First-principles data

Compound	Symmetry	Theory	Result
Cu7Cd	Fm-3m	optB88-vdW	electronic DOS in a window of about ±0.2 eV centered on the Fermi energy 0.317 states/eV per atom
Ba4SbTe2I	I4/mmm	vdW-DF-cx	elastic stiffness c33 71.34 GPa; elastic stiffness c44 8.99 GPa; polycrystalline Poisson's ratio ν (Hill average) 0.269; polycrystalline longitudinal sound velocity 3.223 km s⁻¹; S-wave velocity of the polycrystalline material 1.812 km s⁻¹; Debye temperature from elastic wave velocities 171.7 K